Calculated properties

monoclinic C₈H₁₈N₄O₄ (space group P2₁/c, monoclinic) / r²SCAN+rVV10 / heat of formation -0.12 eV per atom
monoclinic Ce₂Br₂Cl₃ (space group C2/m, monoclinic) / r²SCAN+U / heat of formation -2.46 eV per atom
orthorhombic rubidium thallium iodide (RbTl₃I₄) (space group Cmmm, orthorhombic) / r²SCAN+rVV10 / heat of formation -0.95 eV per atom
HfTi2S (space group Cmcm) / DFT-r2SCAN / heat of formation -0.93 eV per atom
orthorhombic Mo₃N₂Cl₁₁ (space group Pca2₁, orthorhombic) / r²SCAN+U+rVV10 / heat of formation -0.71 eV per atom
monoclinic AcCuSeS (space group P2₁/c, monoclinic) / DFT-r2SCAN / heat of formation -1.64 eV per atom
orthorhombic sodium thallium selenide (NaTlSe) (space group Pnma, orthorhombic) / r²SCAN+rVV10 / heat of formation -0.83 eV per atom
orthorhombic intermetallic Pt₂AuZn₈ (space group Immm, orthorhombic) / DFT-r2SCAN / heat of formation -0.34 eV per atom
KAlSnS4 (space group I-4) / r²SCAN+rVV10 / heat of formation -1.03 eV per atom
monoclinic RbMnP₂S₇ (space group C2, monoclinic) / r²SCAN+rVV10 / heat of formation -0.68 eV per atom
monoclinic C₁₄H₁₂ClCoN₁₁ (space group P2₁, monoclinic) / r²SCAN+rVV10 / heat of formation -0.04 eV per atom
orthorhombic intermetallic SrNiIn (space group Pnma, orthorhombic) / DFT-r2SCAN / heat of formation -0.25 eV per atom
Ti10PtSb5 (space group I422) / DFT-r2SCAN / heat of formation -0.64 eV per atom
orthorhombic intermetallic CrAu₆Ga (space group Fmmm, orthorhombic) / DFT-r2SCAN / heat of formation -0.06 eV per atom
tetragonal actinium palladium silicide (AcPdSi₃) (space group I4mm, tetragonal) / DFT-r2SCAN / heat of formation -0.68 eV per atom
BaScBS4 (space group P21/m) / DFT-r2SCAN / heat of formation -1.66 eV per atom